At the PET-OMAD-S (machine-learned potential) level, Ag3Pd in #221 (keeping the Ag3Cu lattice) shows a lowest ω_opt(Γ) (< 0 if imaginary) of 136.3 cm⁻¹.

At the PBEsol level, BaSiN2 in #122 ((110) in-plane biaxial strain of +1.6%) shows a static dielectric constant κ of 27.6.

At the r2SCAN level, NbMoSi4 in #12 (external pressure of 1.5 GPa) shows a longest Nb bond length in the first coordination shell of 2.666 Å and a ΔV/V of -0.750 %.

At the rVV10 level, MnPtO4 in #2 shows a volume per atom of 11.4 Å³ per atom.

At the GW (G₀W₀@r²SCAN) level, tricalcium dinitride (Ca3N2) in #164 shows a computed minimum direct energy gap of 2.930 eV. In experiments on Ca3N2 (α, anti-bixbyite, Ia-3), the band gap is 1.55 eV.

According to PBEsol, Ti4CoAg in #123 has a net spin moment of 0.06 μB/atom.

According to HSE06, NbV3Au4 in #139 has a ΔEf of -0.18 eV atom⁻¹.

At the HISS level, Cu2In in Cmcm (at 4 GPa) (remark: without LO-TO splitting) shows a top zone-centre optical mode of 212 cm⁻¹.

According to SevenNet-0 (machine-learned potential), CoNiCu in #107 has a lowest ω_opt(Γ) (< 0 if imaginary) of 138.8 cm⁻¹.

At the PBEsol level, Li2BeGeSe4 in #82 (keeping the Li2BeSiSe4 lattice) (remark: without LO-TO splitting) shows a top zone-centre optical mode of 512 cm⁻¹.

According to PBEsol, Ga7AlN5As3 in #156 ((0001) in-plane biaxial strain of -4.5%) has a computed bandgap energy of 0.00 eV.

At the r2SCAN level, Ba2LaS3 in #164 shows a lowest ω_opt(Γ) (< 0 if imaginary) of 74.22 cm⁻¹.

According to r2SCAN, Y3LiAl2 in #123 (remark: without LO-TO splitting) has a top zone-centre optical mode of 306 cm⁻¹.

At the HSE12s level, NaAgBr2 in #166 shows a computed bandgap energy of 3.74 eV.

At the MACE-MPA-0 (machine-learned potential) level, NaBiHf2O6 in #146 shows a volume per atom of 13.8 Å³ per atom.

At the HISS+SOC level, Ga4PAsSb2 in #25 shows a computed minimum direct energy gap of 0.874 eV.

According to HSE06, Mg2Co3In in #65 has a computed bandgap energy of 0.00 eV.

According to AM05, LaCo2In2B in #123 (remark: doubtful: it includes the strain energy of another functional's geometry) has a ΔEf of -0.23 eV atom⁻¹.

At the PBEsol level, ordered Cs0.2K0.8H in #12 (-1.5% biaxial strain in (001), no Poisson relaxation) (remark: without LO-TO splitting) shows a top zone-centre optical mode of 766 cm⁻¹.

According to PBE0, In6WO12 in #148 (under uniaxial strain of -2.4% in the [0001] direction) has a computed minimum direct energy gap of 4.537 eV.

According to LDA, RhPd in #156 has a DOS near EF (about ±0.2 eV) of 1.657 states/eV per atom and an average electron speed at the Fermi level of 2.862 10⁵ m/s.

At the RPA@r²SCAN level, ScIn3N4 in P-43m shows a ΔEf of -0.44 eV atom⁻¹.

According to r2SCAN, YScAu2Ga2 in #164 (keeping the YScCu2Ga2 lattice) has a DOS near EF (about ±0.2 eV) of 0.315 states/eV per atom, a free-carrier plasma energy averaged over all directions of 4.583 eV, a basal-plane Drude plasma energy ħω_p of 4.731 eV, a c-axis unscreened plasma energy of 4.273 eV, a mean ρ0 × λ over crystal directions of 17.34 10⁻¹⁶ Ω m² and an in-plane ρ0 × λ (⊥ c) of 17.44 10⁻¹⁶ Ω m².

At the HSE06 level, Hf2In2N in R-3m (on the lattice of Ti2In2N) shows a DOS near EF (about ±0.2 eV) of 0.289 states/eV per atom.